Calculated properties

HSE06 run on ordered Sn0.5Si0.5C (space group R3m) finished: density of states within about 0.2 eV of the Fermi level = 0.174 states/eV per atom
r²SCAN run on Al2Cr3HfC2 (space group P3m1) finished: density of states within about 0.2 eV of the Fermi level = 0.578 states/eV per atom, shear modulus (Hill average) = 130.1 GPa, Young's modulus (Hill average) = 314.5 GPa, elastic constant C11 = 347.3 GPa, elastic constant C12 = 83.74 GPa, elastic constant C13 = 110.1 GPa